Computed values

formula  system  functional  remark  result
a shorted capacitor of polar (Pca21) Hf0.5Zr0.5O2 (001) between Mo(110) electrodes  8 cation planes thick, ordered alloy, bcc Mo strained to fit the film, abrupt single-domain model, polarization counted from cubic fluorite, with Mg in place of all the outermost cations and 1 O removed for each outermost cation at its top interface, polarized toward the top interface, planes counted from the interface that the polarization points away from  r2SCAN+rVV10  not checked against measurements; the film became distorted at an interface  N(E_F) in cation plane 7 0.0061 per eV per cation; N(E_F) in cation plane 8 0.014 per eV per cation
OH-terminated α-cristobalite SiO₂(101) with 4.9 single Si-OH groups per nm²  band of the antisymmetric C-H stretch of CH3 bonded to Si (6 modes per cell) at the reacting site before the step O-SiMe3* + SiH2(NEt2)2 → O-SiH2(NEt2)* + SiMe3(NEt2) (earlier: SiMe3(NMe2) binds at O-H and loses NMe2 as HNMe2), slab model with a cell area of 1.6 nm²  r2SCAN+rVV10  not checked against measurements  integrated IR absorption intensity per cell, polarised along the surface normal 17 km/mol
a single Zn adatom at a B step (with a triangular microfacet) of Cu(111)  -  RPBE  the same calculation in r2SCAN+rVV10 missed its lab check on metal adatoms  adsorption energy at the step foot, relative to the free atom (negative = bound) -1.151 eV
amorphous In-Ga-Zn oxide (In:Ga:Zn = 2:1:2)  hydroxyl's H at interstitial H (charge +1)  LAK on r2SCAN geometries  such values missed their lab check, which had only other elements; a learned potential made the glass; some sites aren't minima in HSE06; some sites include a lasting rearrangement of the glass  unsigned quadrupolar coupling C_Q of the ²H nucleus, average of 28 sites 0.226 MHz; ²H nuclear quadrupole coupling constant C_Q (absolute value, minimum over 28 sites) 0.127 MHz; magnitude of the ²H NQCC C_Q, highest of 28 sites 0.299 MHz; SD (1σ) of abs(C_Q) for ²H over 28 sites 0.047 MHz; ⟨abs(C_Q)⟩ of ²H over 4 sites whose O is bonded to 2 In 0.238 MHz; site-averaged ²H NMR quadrupolar coupling magnitude C_Q (3 sites whose oxygen is bonded to 2 indium and 1 gallium neighbours) 0.166 MHz